First-principles data

ZrSi on Ge(110)
functional: r²SCAN
γ_int: 0.35 J m⁻²

cubic Ag (111)/tetragonal Ca2ZnN2 (001) interface
functional: r2SCAN+rVV10 with HSE06 band edges
remark: this method failed a lab check: a barrier's change between two metals on one substrate
electron injection barrier: 1.16 eV
hole injection barrier: 0.44 eV

orthorhombic InVO4 (001)/tetragonal GeO2 (100)
functional: r2SCAN+rVV10
interface separation energy: 1.05 J m⁻²
d_min (film–substrate): 1.87 Å
interfacial dipole shift: -1.95 eV

P42/mnm TaO2(110) on Cmc21 Ag5SbS4(110)
functional: r2SCAN+rVV10
remark: this method failed a lab check: work of separation
interface separation energy: 0.65 J m⁻²